Computed values

HISS gives a nearest-neighbor Li_i–V_Ge pair in germanium (Ge) (net spin 2 μB at charge -1 and 1 μB at charge -2) (remark: the spin is unsure; the carrier changes its orbital on the way; from an extrapolated curve; such barriers missed their lab check, and real ones can be far lower) a classical activation energy for electron capture at charge -1, from the CC diagram of 0.09 eV, a Marcus electron-capture barrier, q = -1 of 0.13 eV and a Marcus barrier for hole capture in charge state -2 of 0.04 eV.
r²SCAN-D4//ωB97X-D3(BJ) predicts that the gas-phase dissociative electron attachment e⁻ + NbF5(NCMe) → NbF4(NCMe) + F⁻ (NCMe: acetonitrile) (remark: not checked against measurements) has a thermochemical onset at 0 K of 2.22 eV.
r2SCAN predicts that B bound to the Al vacancy in vanadium aluminium carbide (V2AlC) (P6_3/mmc) (B next to 6 V and 6 Al) has a minimum B-V distance of 2.64 Å, a minimum B-Al distance of 2.86 Å and an off-center displacement of B from the vacancy at the nearest ideal Al site of 0.00 Å.
r²SCAN+rVV10 gives a free-standing (-101) slab of monoclinic (P21/c) ZrO2 with 8 cation layers (with 4 H2O taken up on each face per 35 Å² cell) (remark: not checked against measurements; some molecules are loosely bound and turn easily; sensitive to the arrangement of H; the k-mesh can miss a band edge) an average ionization potential of the two surfaces of 7.03 eV and an EA (average of both surfaces) of 2.79 eV.